When ordered Cd0.8Hg0.2S0.4Se0.6 (Cm, #8) is calculated with Stillinger-Weber (force field), the mean atomic volume is 27 Å^3/atom.